DFT results

| Crystal | Space group | System | Functional | Remark | Result |
|---|---|---|---|---|---|
| gas-phase dissociative electron attachment e⁻ + ZrEtCl3 → ZrCl3⁻ + C2H5 | - | - | r2SCAN-D4//ωB97X-D3(BJ) | not checked against measurements; a ground state's spin is unsure | thermochemical threshold at 0 K 1.36 eV |
| α-gallium oxide | - | zinc-for-gallium substitution, q = -1, defect density 1×10²⁰ cm⁻³, without phonon-carrier scattering, orientational average | HSE06 (partly with r2SCAN force constants) + T-matrix and Boltzmann transport | the same calculation in r2SCAN missed its lab check on dopants that give free carriers; the defect's scattering is probably a little low | κ<sub>L</sub> (300 K, boundary MFP 20 nm) 5.56 W/m-K; κ<sub>L</sub> (300 K, boundary MFP 100 nm) 8.45 W/m-K; κ<sub>L</sub> (300 K, boundary MFP 1000 nm) 12.2 W/m-K |
| NH<sub>2</sub>/NH<sub>3</sub>-terminated GaN(0001) (3:1 ratio, all surface Ga atoms capped) | - | band of the antisymmetric N-H stretch of weakly hydrogen-bonded NH2 bonded to Ga (the higher in wavenumber of 2 such; 3 modes per cell), lateral cell size 1.0 nm² | rev-vdW-DF2 | the slab has an unscreened polarization field | intensity-weighted harmonic frequency ΣI_iω_i/ΣI_i 3447 cm^-1 |
| bilayer α-In<sub>2</sub>Se<sub>3</sub> (tetrahedral sides facing each other) sliding from AcBbA BcCaB to AcBbA CaAbC stacking | - | 2 GPa pressure applied perpendicular to the layers, first letter is the lowest site, anion sites in capitals | optB86b-vdW | not checked against measurements; a layer's own planes slip at some shifts, so it may keep its form only by symmetry | cell parameter a (kept at the isolated-layer value) 4.047 Å; change in the electrostatic potential offset (upper vacuum plateau minus lower) 32.9 mV; switchable 2D polarisation (half the magnitude of the change in vertical dipole per unit area) 0.146 pC/m |
| product complex of the gas-phase ligand exchange Cu(iPr-amd) + AlH3 → CuH + AlH2(iPr-amd) | - | singlet; iPr-amd: N,N'-diisopropylacetamidinate | ωB97M-V//ωB97X-D3(BJ) | not checked against measurements | enthalpy at 298 K with respect to the infinitely separated reactants -273.0 kJ mol⁻¹ |
| Ta ad-cluster of 6 atoms on a freestanding MoS<sub>2</sub> sheet one layer thick, lacking one in 16 of its top S atoms | - | lowest-energy isomer identified, without surface reaction | DFT (PBEsol) | the same calculation in r2SCAN+rVV10 missed its lab check; rests on an intact structure that is metastable against reacting with the surface | energy per atom above the bulk-metal reference 2.05 eV; mean adsorption energy per atom relative to free atoms (positive = exothermic) 6.88 eV |
| polar orthorhombic (Pca21) Hf<sub>0.5</sub>Zr<sub>0.5</sub>O<sub>2</sub> with Y on 18.8% of the cation sites and compensating vacancies on 4.69% of the O sites | - | no applied stress, one SQS realization with cell contents Hf<sub>13</sub>Zr<sub>13</sub>Y<sub>6</sub>O<sub>61</sub> | DFT-LDA | not checked against measurements; the polar phase is strongly distorted; a more distorted form of the stress-free polar phase is lower | bulk modulus (Voigt–Reuss–Hill average) 204 GPa; isotropic aggregate shear modulus, (G<sub>V</sub> + G<sub>R</sub>)/2 87 GPa |
| Ir (iridium) | Fm-3m | substrate-free layer, 2.31 nm thick, parallel to the (100) plane, 12 ML, T = 300 K, I ∥ [011] | RPBE on rescaled r2SCAN geometries | not checked against measurements | ballistic conductance per unit width G/W 48.6 G₀/nm; ballistic conductance normalised to cross-sectional area 1.62 ×10¹⁵ S/m²; bulk-normalized ballistic conductance per area 0.810; σ/σ<sub>bulk</sub> (same constant τ) 0.664 |
| Si (silicon) | Fd-3m | Sc solute atom at an Si lattice site, coherent TB on (111),, q = -1 | PBEsol on rescaled r2SCAN geometries (VASP) | not checked against measurements; a lower structure may be missing | segregation energy at the site closest to the fault plane (negative = bound) -0.028 eV; segregation energy at the lowest-energy site near the fault (negative = bound) -0.358 eV |
| Cu (copper) | Fm-3m | substitutional Cr (Cu site) at the 1/2⟨110⟩ dislocation of edge character, 1/2⟨110⟩(111) slip system, dislocation line along ⟨112⟩, one defect every 8.7 Å along the dislocation | DFT (PBEsol) | the same calculation in r2SCAN missed its lab check | defect–dislocation interaction energy, with attraction counted as positive 0.13 eV |
| monoclinic HfO2 | P21/c | P on O's site, charge -1, at a 3-fold site of O, C1 symmetry | HSE06 at r2SCAN's lattice | - | average distance between the defect P atom and 2 neighboring Hf atoms 2.380 Å |
| the reaction Ru(acac)2(CO)2* → Ru(acac)2(CO)* + CO* on Ru(0001) precovered with 7.5 H per nm² | - | 1.59 nm² cell, acac: acetylacetonate | RPBE//rev-vdW-DF2 | - | ΔE<sub>TS</sub> relative to the clean surface (gas-phase reference for both) 0.49 eV |
| monoclinic P21/c phase of HfO<sub>2</sub> with 1.56% of the O atoms removed for charge compensation and 6.25% of the cations replaced by Al, layer by layer, in adjacent cation planes normal to the b axis of the ferroelectric phase | - | Hf<sub>30</sub>Al<sub>2</sub>O<sub>63</sub> supercell, cell shape and volume relaxed to zero stress | r2SCAN+rVV10 | - | average Z*<sub>Born</sub>(Al) 3.40 e; average Z*<sub>Born</sub>(Hf) 5.07 e; average Z*<sub>Born</sub>(O) -2.52 e |
| water-induced Si–Si bond scission in the Si(SiH<sub>3</sub>)<sub>2</sub>(OH)-SiH<sub>3</sub> cluster model of silicon in aqueous solution | - | no further explicit waters, etchant at 1 mol/L, direct path with no adduct | ωB97M-V/SMD//B3LYP-D4 | this method missed its lab check | gas-phase electronic energy component of the Gibbs free energy of activation at 25 °C 143.7 kJ mol⁻¹; implicit solvation term in ΔG‡ (25 °C) -28.5 kJ mol⁻¹; ZPE contribution to ΔG‡ at 25 °C 4.6 kJ mol⁻¹; thermal enthalpy correction to ΔG‡ (excluding ZPE) at 25 °C -3.3 kJ mol⁻¹; entropic contribution (−TΔS‡) to the Gibbs free energy of activation at 25 °C 29.8 kJ mol⁻¹ |
| HfSiO<sub>4</sub> (hafnium silicate) | I4<sub>1</sub>/amd | complex of hydrogen at an interstitial site and an yttrium-for-hafnium substitution, charge 0, C1 symmetry, local vibrational mode: the 2nd highest of 4, a bend or wag of H across its bond to O | RPBE at r2SCAN's lattice | - | harmonic frequency 1173 cm^-1 |
| gas-phase dissociative electron attachment e⁻ + Ti(OMe)4(OH2) → Ti(OMe)3(OH2)⁻ (as loosely held pieces) + OCH3 | - | - | B2GP-PLYP-D3(BJ)//ωB97X-D3(BJ) | not checked against measurements; a ground state's spin is unsure | thermochemical threshold at 0 K 4.06 eV |
| the gas-phase dissociative electron attachment e⁻ + GeO → Ge⁻ + O | - | - | PBE0-D3(BJ)//ωB97X-D3(BJ) | not checked against measurements | thermochemical threshold at 0 K 5.15 eV |
| gas-phase reaction IrCl(PF3)2 + H2 → IrH(PF3)2 + HCl | - | - | ωB97M-V//PBE0-D3(BJ) | not checked against measurements; the saddle lies below the separated products; oxidative addition wasn't searched | Δ‡H (one step, 298 K, from separated reactants) 26.9 kJ mol⁻¹; ΔG‡ (298 K, 1 bar), one step, relative to separated reactants 59 kJ mol⁻¹; ΔG‡ (500 K, 1 bar), one step, relative to separated reactants 81 kJ mol⁻¹; ΔG‡ (700 K, 1 bar), one step, relative to separated reactants 103 kJ mol⁻¹ |
| fluorinated w-ZnO(10-10) (11.9 F/nm²) | - | reaction Zn(DME)* + 2 F* → Zn vacancy + ZnF2(DME)(g) (DME = 1,2-dimethoxyethane) at a top Zn atom (originally bonded to 4 F and 1 O), lateral cell area of 1.34 nm² | rev-vdW-DF2//r2SCAN+rVV10 | not checked against measurements; the surface is metastable, as it has a lower form | E<sub>des</sub>(etch product) 2.42 eV |
| elementary step cyclo[CH<sub>2</sub>CH<sub>2</sub>CH<sub>2</sub>CH<sub>2</sub>CH<sub>2</sub>]_ads → cyclo[CH<sub>2</sub>CH<sub>2</sub>CH<sub>2</sub>CH<sub>2</sub>CH]_ads + H_ads at the Al-terminated RuAl(100) surface | - | - | r2SCAN+rVV10//rev-vdW-DF2 | the same calculation in rev-vdW-DF2 missed its lab check | activation energy from the adsorbed reactant 1.25 eV; transition-state energy referenced to the vapor-phase reactant 0.85 eV |
| elementary step CH<sub>3</sub>CCH<sub>3</sub>* + * → CH<sub>3</sub>CCH<sub>2</sub>* + H* on W(110) | - | - | harmonic transition-state theory on optB88-vdW//rev-vdW-DF2 | the same calculation in rev-vdW-DF2 missed its lab check on barriers | log10 of the forward rate constant in s⁻¹ at 200 °C 13.0; log10 of the forward rate constant in s⁻¹ at 300 °C 13.0; log10 of the forward rate constant in s⁻¹ at 400 °C 13.0; base-10 logarithm of the per-site reverse rate constant in s⁻¹ at 300 °C and unit coverages 2.3 |
| wurtzite beryllium oxide | - | fluorine-for-oxygen substitution, minimum-energy configuration at every charge state | DD-r2SCAN | not checked against measurements | lowest principal value of the elastic dipole tensor for q = -1, E<sub>F</sub> = E<sub>VBM</sub> (positive = expansive) 8.8 eV; intermediate principal value of the elastic dipole tensor (positive = expansive) for charge state -1, Fermi level at the VBM 9.7 eV; maximum eigenvalue of the elastic dipole tensor P<sub>ij</sub> for q = -1 and E<sub>F</sub> = E<sub>VBM</sub> (positive = expansive) 21.2 eV |
| HfO<sub>2</sub> in the orthorhombic Pbcn structure with 6.25% La and 3.12% Mo substitution on the cation sublattice | - | no applied stress, one SQS realization with cell contents Hf<sub>29</sub>La<sub>2</sub>MoO<sub>64</sub> | r2SCAN meta-GGA | not checked against measurements | min(a<sub>pc</sub>, b<sub>pc</sub>, c<sub>pc</sub>) 4.961 Å; intermediate axis length of the pseudocubic unit cell 5.236 Å; length of the longest pseudocubic cell edge 5.748 Å |
| alpha-germanium | - | substitutional vanadium | r2SCAN with HSE06 band edges | a further charge may be stable; this method missed its lab check | highest stable charge state 0.00 e; lowest stable net charge -1 e |